DFT results

Q: What does GLLB-SC give for ilmenite-type SnCaO3 (-1.5% biaxial strain in the (0001) plane)?
A: The electron effective mass m* is 0.46 m_e.

Task: estimate the DFT (LDA) result for ordered PtS1.25Te0.75 [No. 6].
Answer: mean density of states in a window of roughly ±0.4 eV centred on E_F 0.296 states/eV per atom